Computed values

orthorhombic RbAgUSe3 (space group Cmcm) by r2SCAN+rVV10 → E_form -1.28 eV/atom
orthorhombic VW8P (space group Imm2), spin-paired calculation by r2SCAN → V/N 15.4 Å^3/atom